Computed values

Calculations on Mg4LaGa3 (space group P4/mmm) with r2SCAN+SOC yield a V/N of 23 Å³/atom.
With AFQMC, we obtain for Ca2H2BrI (space group #99) a cohesive energy of 3.236 eV per atom.